Simulation summary

DFT-r2SCAN predicts that orthorhombic Sr3PtN2 (Pnma, No. 62) has a total magnetic moment per atom of 0.00 Bohr magnetons per atom.
r2SCAN+rVV10 predicts that rocksalt yttrium nitride (Fm-3m, No. 225) has a total magnetic moment per atom of 0.00 Bohr magnetons per atom.
r2SCAN+rVV10 gives hexagonal Cs3OBr (P6_3/mmc, No. 194) a total magnetic moment per atom of 0.00 Bohr magnetons per atom.
DFT-r2SCAN predicts that monoclinic RbMn3TiO8 (Cm, No. 8) has a total magnetic moment per atom of 0.31 Bohr magnetons per atom.
DFT-r2SCAN gives monoclinic LiCoSbO4 (C2/m, No. 12) a total magnetic moment per atom of 0.00 Bohr magnetons per atom.
r2SCAN+D4 gives rhombohedral zinc cyanamide (R-3m, No. 166) a total magnetic moment per atom of 0.00 Bohr magnetons per atom.
optB86b-vdW predicts that orthorhombic antimony selenobromide (Pnma, No. 62) has a total magnetic moment per atom of 0.00 Bohr magnetons per atom.
r2SCAN+U gives tetragonal AgNiF4 (I-4m2, No. 119) a total magnetic moment per atom of 0.00 Bohr magnetons per atom.